compound, symmetry, theory, result
Sr4Ni3O9, P321, HSE06 hybrid DFT, highest Ni on-site moment magnitude within atom-centered spheres 1.71 μB
RbGaCl4 (rubidium gallium chloride), Pnma, r2SCAN+rVV10, electron DOS effective mass 0.59 mₑ; effective DOS N_c (T = 300 K) 1.1e+19 cm^-3; E_CB2 − E_CB1 0.18 eV; m_h 5.3 mₑ; m_dh* 9.2 mₑ; valence band effective density of states N_v at 300 K 7.1e+20 cm^-3
Ti6VS12 (titanium vanadium sulfide), C2/m, HSE06 hybrid DFT, calculated bandgap 0.3 eV
Ba-Mg-In-Ga compound Ba2Mg4In3Ga, P-4m2, r2SCAN meta-GGA, mean atoms-in-molecules (AIM) basin volume for Ba 30.7 Å^3; mean atoms-in-molecules (AIM) basin volume for Mg 10.5 Å^3; mean atoms-in-molecules (AIM) basin volume for In 49.9 Å^3; mean atoms-in-molecules (AIM) basin volume for Ga 37.7 Å^3